| Crystal | Space group | System | Method | Remark | Result |
|---|---|---|---|---|---|
| Al3O3N glass | - | one H2O molecule, at the minimum-energy site of one simulation cell, centre 2 Å from the closest atom of the guest-free glass, closest contact H···O = 1.42 Å | r2SCAN on r2SCAN+rVV10 geometries | not checked against measurements; a learned potential made the glass; bonds of the glass change; for the intact gas, which may also react with the glass | solution energy (from the free gas, negative if bound) -0.21 eV |
| gaseous InCl2 | - | - | PBE0-D3(BJ) | - | In-Cl distance (centre to ligand) 2.352 Å; intrinsic atomic orbital charge on the central In 0.72 e; Bader charge on the central In 1.12 e |
| Ge(100)-p(2×2) (clean, buckled dimers) | - | C atom (in C2H6Ga; bonded to 3 H and Ga; one of 2 alike) of reacted GaMe3 (split into C2H6Ga (on Ge) and CH3 (on Ge)), adsorbed at a surface density of 0.78 × 10¹⁴ per cm² | HSE06 ΔSCF on r2SCAN+rVV10 geometries | its lab check passed, but had no case like this; other products may be lower | core-level C 1s binding energy (from the vacuum level of the adsorbate-free surface, calibrated to one measured line) 288.66 eV |
| indium gallium zinc oxide | No. 10 | vacancy on the Zn sublattice (V_Zn), cation-ordered structure, total magnetic moment 1 μB for q = -1 and 0 μB for q = -2 | r2SCAN meta-GGA | one charge is never the lowest (negative U); such values missed their lab check | effective phonon energy (charge -1, along the -1/-2 configuration coordinate) 30 meV; relaxation energy (charge -2, from the geometry of charge -1) 0.40 eV; Huang Rhys factor (charge -2, from the geometry of charge -1) 7.9; effective phonon energy (charge -2, along the -1/-2 configuration coordinate) 34 meV; emission width at 0 K (electron capture at charge -1) 0.36 eV |
| dehydrated amorphous SiO2 surface exposing strained silicon atoms and bearing 1.4 free OH groups per square nanometer | - | C atom (bonded to 3 H and C; C-C 1.48 Å) of intact adsorbed acetone, adsorbed at a surface density of 0.69 × 10¹⁴ per cm² | r2SCAN on r2SCAN+rVV10 geometries | one small patch, and a learned potential made the glass; the surface is metastable, as it has a lower form; at best metastable, as a reacted form is lower | Bader charge of C (ground state) 0.07 e |
| HfO2:Y (monoclinic P21/c, 12.5 cat.% Y, compensating V_O at 3.12% of O sites, dopants sequentially filling adjacent cation planes ⊥ polar-phase c axis) | - | Hf28Y4O62 periodic cell, no epitaxial constraint, relaxed lattice | HSE06 hybrid DFT | not checked against measurements | mean optical permittivity 4.16 |
| S-substituted anatase TiO2 (1 S on O sites per 8 formula units) | - | stress-free, space group P1, the ideal anatase cell's axes a ≤ b, single domain at 0 K and fixed strain | r2SCAN+rVV10 with PBEsol's Born charges and ε∞ | this method missed its lab check; functionals give different space groups; the cell is polar, so this may be a frozen ferroelectric's response | permittivity between fields of ±1 MV/cm (along b) 79.0; polarization induced by 1 MV/cm (along b, in the stiffer sense) 6.76 μC/cm²; energy density stored at 1 MV/cm (along b, in the stiffer sense) 3.27 J/cm³; polarization induced by 1 MV/cm (along b, in the softer sense) 7.06 μC/cm²; energy density stored at 1 MV/cm (along b, in the softer sense) 3.52 J/cm³ |
| amorphous Al2O3 surface at a coverage of 7.2 OH per nm² | - | surface Al atom (bonded to 5 O, and to O of the adsorbate; 2.0 Å below the adsorbate-free surface's top heavy atom) beside intact adsorbed EtOH, adsorbed at a surface density of 0.90 × 10¹⁴ per cm² | r2SCAN on r2SCAN+rVV10 geometries | one small patch, and a learned potential made the glass; the surface is metastable, as it has a lower form | Bader charge of Al (ground state) 2.52 e; Bader charge of Al (with the core hole, counting its charge) 2.97 e |
| NbSi2 | P6222 | randomly placed Si vacancies, 12.2 per 100 lattice sites, or 18% of the Si sites | LDA on PBEsol geometries | many defects may have changed form on relaxing; not fully relaxed | density of states at the Fermi level 0.48 states/(eV atom) |
| Si-terminated hexagonal MoSi2(10-11) with adsorbed Si2H6 | - | - | rev-vdW-DF2 | - | longest Si-H bond length within the adsorbate 1.50 Å; Si-Si bond length within the adsorbate 2.35 Å |
| Cl atom transfer from adsorbed Ta(CH3)Cl to the Al-terminated Al3Ta(110) surface, leaving Ta(CH3)* | - | - | r2SCAN+rVV10//rev-vdW-DF2 | the same calculation in rev-vdW-DF2 missed its lab check | activation barrier from the adsorbed reactant 0.89 eV |
| oxygen interstitial defect in a-In-Ga-O, In/Ga = 1/1 | - | at a site where it rests at charge 0 as a peroxide ion, with O bonded to Ga at 1.89 Å, In at 2.21 Å, and O bonded to In at 2.15 Å, Ga at 2.27 Å, In at 2.37 Å, Fermi level at the conduction band minimum, against ½O2 | DD-PBE0 | a learned potential made the glass; not checked against measurements, and a related check on crystals missed; a single hole may be bound too weakly; one site in one model | formation energy (charge -1) 0.17 eV |
| gas-phase dissociative ionization e⁻ + BCl2(OiPr) → BCl2⁺ + OiPr + 2 e⁻ | - | - | CCSD(T)//ωB97X-D3(BJ) | not checked against measurements | thermochemical threshold energy at 0 K 13.31 eV |
| 2H-MoS2 (space group P63/mmc) with V replacing 2% of the Mo atoms (3.7×10²⁰ cm⁻³) | - | layered bulk, periodic dopants (q = 0), undoped r2SCAN+rVV10 cell, w/o SOC | r2SCAN on r2SCAN+rVV10 geometries | the same calculation in HSE06 missed its lab check | calculated change in the band gap on doping (between the host-like band edges) -0.028 eV |
| the gas-phase dissociation RuI3⁺ → RuI2 + I⁺ | - | - | ωB97M-V//ωB97X-D3(BJ) | not checked against measurements; includes a large, rough spin-orbit shift; a ground state's spin is unsure | dissociation energy at 0 K 2.97 eV |
| GaF3(01-12) (5-fold-coordinated site) | - | reaction GaI2* + F* + HI(g) → GaI3* + HF(g) at a top Ga atom (originally bonded to 5 F), lateral cell area of 2.01 nm² | r2SCAN+rVV10 | not checked against measurements; a state may be metastable | reaction energy of the ligand's uptake 0.86 eV |
| β-Si3N4(0001) with 6.0 NH2 and 6.0 NH per nm² | - | Cl atom (in Cl3Zr; bonded to Zr) of the adsorbed product of the step N-H* + ZrCl4 → N-ZrCl3* + HCl, coverage 0.67 per nm² | PBEsol ΔSCF on r2SCAN+rVV10 geometries | not checked against measurements; the product may have lower forms | core-level Cl 2p3/2 binding-energy shift (relative to Cl bonded to Zr in gaseous ZrCl4) -3.93 eV |
| the reaction AlCpI* → Al(Cp)* + I* on Al/Sc-terminated Al3Sc(111) | - | - | r2SCAN+rVV10//rev-vdW-DF2 | this method puts whole depositions too far uphill | reaction energy (each species adsorbed separately) -0.29 eV |
| wurtzite GaN | P63mc | interstitial O, net spin 1 μB at charge +1 and 0 μB at charge 0 | DD-r2SCAN | the same atoms are lower as another defect; such values missed their lab check | relaxation energy (charge +1, from the geometry of charge 0) 1.32 eV; Huang Rhys factor (charge +1, from the geometry of charge 0) 41; effective phonon energy (charge +1, along the +1/0 configuration coordinate) 30 meV; relaxation energy (charge 0, from the geometry of charge +1) 0.96 eV; Huang Rhys factor (charge 0, from the geometry of charge +1) 25; effective phonon energy (charge 0, along the +1/0 configuration coordinate) 35 meV |
| bond scission of adsorbed CHCH2OH that gives CCH2OH* and H* on ruthenium (0001) | - | - | optB88-vdW//rev-vdW-DF2 | not checked against measurements | reaction energy (each species adsorbed separately) -0.44 eV |
| Cu2O(100) with 5.6 bridging OH per nm² (a model of copper's native oxide), carrying the product of O-H* + MoCl5 → O-MoCl4* + HCl | - | H2 adsorbed, lateral cell area: 1.43 nm² | r2SCAN+rVV10 | - | change in the cell's dipole moment on adsorption (positive if its positive end points outward) 0.23 e Å; zero-point correction to the adsorption energy 0.11 eV; harmonic entropy of adsorption (250 °C, 1 bar) -98 J/(mol K) |
| the reaction Ti(HF)NF* → TiNF* + HF* on N/Ti-terminated TiN(100) | - | - | harmonic transition-state theory on r2SCAN+rVV10//rev-vdW-DF2 | the same calculation in rev-vdW-DF2 missed its lab check on barriers; freeing the products takes more than this barrier; a reactant or product has no intact minimum | log10 of the forward rate constant in s⁻¹ (200 °C) 8.6; log10 of the forward rate constant in s⁻¹ (300 °C) 9.3; log10 of the forward rate constant in s⁻¹ (400 °C) 9.8 |
| SrRu2P2 | No. 139 | relaxed using the r2SCAN functional | HSE06 hybrid DFT | - | ballistic conductance per area (across the (001) plane) 0.282 ×10¹⁵ S/m²; ballistic conductance per area (across the (100) plane) 0.330 ×10¹⁵ S/m²; ballistic conductance per area (across the (110) plane) 0.328 ×10¹⁵ S/m²; ballistic conductance per area (across the (101) plane) 0.340 ×10¹⁵ S/m²; ballistic conductance per area (across the (111) plane) 0.332 ×10¹⁵ S/m² |
| protonolysis reaction TaBr5(g) + CH3OH(g) → Ta(CH3O)Br4(g) + HBr(g) | - | - | r2SCAN-D4//ωB97X-D3(BJ) | the same calculation in ωB97M-V missed its lab check on activation energies | activation enthalpy at 298 K (from separated reactants, singlet path) -18.4 kJ/mol |
| Al5W | No. 182 | W–vacancy pair on the Al sublattice | r2SCAN + transition-state theory with r2SCAN vibrations | this method missed its lab check on diffusion in compounds; a lower path may exist | log10 of the defect's own diffusion coefficient in cm²/s at 300 °C (in the basal plane) -19.9 |
| organosilicate glass (SiCOH) with CH3/Si = 1/3 (Si30C10O55H30 model) | - | one Cl2 molecule, one amorphous cell, at the diffusion path's bottleneck, nearest atom 1.52 Å from its center in the gas-free matrix, minimum penetrant–matrix distance Cl–H 2.46 Å | transition-state theory on r2SCAN+rVV10 | not checked against measurements; the glass is a bond-switching model; may hold only below about 10^4 Pa; a lower path may be missing; uncertain by an order of magnitude or more; a real film may be far more permeable | log10 of the permeability in mol/(m s Pa) (that cell's, dilute gas, 25 °C) -24.0 |
| solution-phase reaction HOCl + SiH2(SiH3)2 → HCl + SiH2(SiH3)(OSiH3) (solvent: water) | - | 1 mol dm⁻³ in pure water, undissociated forms, no explicit solvent | LC-ωPBE-D3(BJ)/SMD//B3LYP-D4 | checked against only a few measurements | Gibbs energy of reaction at 25 °C -398.3 kJ/mol |
| non-crystalline In–Ga–Zn oxide with [In]:[Ga]:[Zn] = 1:1:4 | - | O atom (bonded to 1 Ga and 3 Zn; 3.44 Å from the defect) at an O vacancy (charge 0; the missing O was bonded to 4 Zn; nearest metals Zn at 1.7 Å, Zn at 1.9 Å, Zn at 1.9 Å, Zn at 3.0 Å and In at 3.4 Å) | r2SCAN meta-GGA | such values missed their lab check; a learned potential made the glass | quadrupole coupling C_Q of ¹⁷O 3.37 MHz; field-gradient asymmetry η 0.44 |
| amorphous ternary oxide containing indium and gallium in a mole ratio of 1 to 5 | - | O atom (bonded to 3 Ga at 1.85 to 1.96 Å) (the higher in coupling of 2 such), undefected host, quenched structure no. 1 | r2SCAN meta-GGA | such values missed their lab check; a learned potential made the glass | quadrupole coupling C_Q of ¹⁷O 4.92 MHz; field-gradient asymmetry η 0.68 |
| gas-phase dissociative electron attachment e⁻ + SiEtCl3 → SiEtCl2 + Cl⁻ | - | - | PBE0-D3(BJ)//ωB97X-D3(BJ) | not checked against measurements | thermochemical threshold energy at 0 K 1.17 eV |
| Sn-doped monoclinic Hf0.5Zr0.5O2 (P21/c) with 37.5% of cation sites substituted | - | stress-free, Sn12Hf10Zr10O64 SQS supercell, one configuration | r2SCAN+rVV10 | the monoclinic phase is strongly distorted | mean Born effective charge of Sn 4.42 e; mean Born effective charge of Hf 5.21 e; mean Born effective charge of Zr 5.26 e; mean Born effective charge of O -2.46 e |
| gas-phase ion-pair formation e⁻ + InMe(iBu) → In(iBu)⁺ + CH3⁻ + e⁻ | - | - | PBE0-D3(BJ)//ωB97X-D3(BJ) | not checked against measurements | thermochemical threshold energy at 0 K 7.92 eV |